First-principles data

compound & space group & theory & calculated band gap [eV] \\
\hline
CaY3 & P4/mmm & HISS & 0.0 \\